{"formula": "germanium (100)-(2×1) surface passivated with one SH and one H per dimer, SH groups in a line on one side of the dimer row", "case": "reaction S-H* + WF6 → S-WF5* + HF (first ligand exchange), 1.28 nm² slab cell", "xc": "transition-state theory on HSE06-D3(BJ)//r2SCAN+rVV10", "remark": "r2SCAN+rVV10 missed its lab check on barriers", "log10[k(300 °C)/s⁻¹], starting from the adsorbed state": 2.0, "log10[k(400 °C)/s⁻¹], starting from the adsorbed state": 3.2}
{"formula": "hydroxylated α-quartz SiO2(0001) (9.7 geminal silanols/nm²)", "case": "etch step (*O)2SiF(OH) + HF(g) + H2O(g) → (*O)2SiF2 + H2O(g) + H2O(g) (HF replacing OH, with H2O as the proton's relay), periodic slab with a lateral area of 1.44 nm²", "xc": "transition-state theory on HSE06-D3(BJ)//r2SCAN+rVV10 with a ωB97M-V cluster correction", "remark": "r2SCAN+rVV10 missed its lab check on barriers; the products lie above the transition state", "log base 10 of the per-second reaction rate constant of the adsorbed species at 25 °C": -3.5, "log base 10 of the per-second reaction rate constant of the adsorbed species at 250 °C": 3.3, "log base 10 of the per-second reaction rate constant of the adsorbed species at 600 °C": 7.0}